DFT results

Formula  Space group  Case  Method  Volume per atom [Å3/atom]
K2Sc9Te10  P-3m1  -  r2SCAN+rVV10  28.4
Rh2ZnTe  Fm-3m  -  r2SCAN  15.6
La3AsP2  P-3m1  -  r2SCAN+rVV10  28.3
MgCoFeO4  Imma  -  r2SCAN  9.8
SrCoAl4  P6/mmm  -  r2SCAN  19.2
Ta3Co2Au3  P2/m  -  r2SCAN  16.0
ZnAu2O4  C2/m  -  HSEsol  12.0
CuNi2Se6  Pbca  -  r2SCAN  18.5
Ni5Pt3  P3m1  -  PBEsol  12.4
RbCuZnTe2  Cm  spin-unpolarized  r2SCAN  28.5
Ta3RhGe2C  F-43m  -  r2SCAN  14.6
Li3Zn2FeO6  C2/m  -  r2SCAN+U  8.9